DFT results

According to HSE, CoAsTe [Pmn21] has a theoretical band gap of 0.00 eV.